Computed values

The recoil ejection of AlF2 from the surface of rearranged amorphous Al$_{2}$O$_{3}$ with OH, then modified by adding 7.2 HF per nm² (kick along the outward surface normal applied to AlF$_{2}$ as a unit, 1 Al-O and 2 Al-F surface bonds, Al 1.99 Å beneath the topmost atom, 1.11 nm² supercell, T = 0 K) was studied in PBEsol on r2SCAN geometries (remark: not checked against measurements; a learned potential made the glass), where its frozen-atom removal energy (to take neutral AlF2 far away with every atom frozen) equals 9.20 eV.